Computed values

crystal & case & method & remark & result \\
\hline
Si(111), with one H on each top Si atom & etch step (*Si)Si(OH)3 + H2O(g) → *SiH + Si(OH)4(g) (H2O breaking the last Si-Si back bond; once the site has reacted with 2 H2O), 1.15 nm² cell & HSE06-D3(BJ)//r2SCAN+rVV10 & not checked against measurements & adsorption energy E$_{ads}$ before reaction (negative = exothermic) -0.47 eV \\
OH-terminated α-cristobalite SiO$_{2}$(101), 4.9 single SiOH/nm² & reaction O-HfI3* + H2O → O-HfI2(OH)* + HI (co-reactant's ligand exchange; following O-H* + HfI4 → O-HfI3* + HI; the grafted Hf is bonded to one O and one OH of the surface), surface supercell of 1.63 nm² & ωB97M-V//r2SCAN+rVV10 & not checked against measurements & E$_{ads}$ before reaction (negative = bound) -1.12 eV; reaction energy from separated reactants to separated products 0.07 eV; ΔE$_{rxn}$ from the separated reactants to the adsorbed products, prior to desorption -0.32 eV; E$_{des}$ of the gaseous product 0.39 eV \\